Simulation summary

According to LAK on r2SCAN geometries, an O atom (bonded to 2 Ga and 1 Zn; to 1 In, 2 Ga and 1 Zn without the defect; 2.53 Å from the defect) at interstitial H (charge -1; as a hydroxyl; nearest metals Zn at 2.4 Å, Ga at 2.5 Å, In at 2.5 Å, In at 2.8 Å and Ga at 3.2 Å) in amorphous InGaZnO4 with a low mass density of 5.53 g cm⁻³ (remark: such values missed their lab check; a learned potential made the glass; metals trap two of the electrons, and in HSE06 such forms are almost never as stable as charge +1; includes a lasting rearrangement of the glass) has a quadrupole coupling C_Q of ¹⁷O of 4.82 MHz.